| Compound | Space group | System | Functional | Remark | Result |
|---|---|---|---|---|---|
| cubic Ti$_3$Sb | - | Cd$_\text{Sb}$ center, doped with 12.5% cadmium | optB86b-vdW | doubtful: the average over energy may be far from the value at the Fermi level itself, and can even change the other way | DOS near E$_F$ (about ±0.4 eV) 1.502 states/eV per atom |
| hafnium(IV) carbide | P6$_3$/mmc, No. 194 | - | DFT-LDA | - | DOS near E$_F$ (about ±0.4 eV) 0.101 states/eV per atom |
| Hf3ZrTi2N6 | P-1 | Ru substituting for Ti, 1 in 4 | DFT-LDA | - | DOS near E$_F$ (about ±0.4 eV) 0.377 states/eV per atom |
| C15 ZrNi$_2$ | - | - | LAK | - | DOS near E$_F$ (about ±0.4 eV) 0.869 states/eV per atom |
| Pt2HgSe3 | P-3m1 | In substituting for Pt (4-fold site), 1 in 12 | DFT (PBEsol) | - | DOS near E$_F$ (about ±0.4 eV) 0.192 states/eV per atom |
| tungsten hemiboride | I4/mcm, No. 140 | vanadium incorporated on the W sublattice, on 1 of 16 sublattice sites | DFT-LDA | - | DOS near E$_F$ (about ±0.4 eV) 0.549 states/eV per atom |
| ordered NiGe$_{0.5}$Si$_{0.5}$ | Pmm2, No. 25 | H$_\text{i}^{0}$ center, 32-atom simulation cell | r2SCAN meta-GGA | - | DOS near E$_F$ (about ±0.4 eV) 0.413 states/eV per atom |
| In$_4$O$_3$Te$_3$ | P1, No. 1 | H$_\text{i}^{0}$ center, 30-atom simulation cell | r2SCAN meta-GGA | - | DOS near E$_F$ (about ±0.4 eV) 0.181 states/eV per atom |
| ordered Sn$_{0.25}$Ge$_{0.75}$ | R3m, No. 160 | P$_\text{Ge}$ center (next to 1 Ge and 3 Sn), on 1 of 21 sublattice sites | DFT (PBE) | doubtful | DOS near E$_F$ (about ±0.4 eV) 0.136 states/eV per atom |
| fluorite-type lutetium dihydride | - | Va$_\text{Lu}^{0}$ center, 24-atom simulation cell | DFT (PBE) | doubtful: the average over energy may be far from the value at the Fermi level itself, and can even change the other way | DOS near E$_F$ (about ±0.4 eV) 0.187 states/eV per atom |
| Fe$_3$Pt$_2$Pd$_3$Ni$_4$ | P2/m, No. 10 | Cu$_\text{Ni}$ center (next to 4 Fe, 2 Ni, 3 Pd and 3 Pt), doped with 25% copper | DFT (PBEsol) | - | DOS near E$_F$ (about ±0.4 eV) 0.914 states/eV per atom; spin polarisation near the Fermi level -53.71 %; total spin moment per cell 13.11 μB; largest single-site spin moment (m$_{max}$) 3.122 μB |
| SrCu$_2$Ge$_2$ | I4/mmm, No. 139 | - | DFT (PBEsol) | - | DOS near E$_F$ (about ±0.4 eV) 0.336 states/eV per atom |
| Sc$_3$CdAg$_2$Sn$_3$ | Amm2, No. 38 | - | DFT (PBE) | doubtful | DOS near E$_F$ (about ±0.4 eV) 0.475 states/eV per atom |
| Y$_2$Al$_2$GeSi | C2/m, No. 12 | As$_\text{Ge}$ center, doped with 16.7% arsenic | DFT-LDA | - | DOS near E$_F$ (about ±0.4 eV) 0.295 states/eV per atom |
| Ni3Sn2Sb2 | C2/m | Si substituting for Sb, under -1% of biaxial strain in the (001) plane (on the ordered crystal's own axes), 25% Si | RPBE | - | DOS near E$_F$ (about ±0.4 eV) 0.412 states/eV per atom |
| La$_4$InSnGe$_4$ | P4/m, No. 83 | Va$_\text{Ge}^{0}$ center, 30-atom simulation cell | r2SCAN+SOC | - | DOS near E$_F$ (about ±0.4 eV) 0.468 states/eV per atom |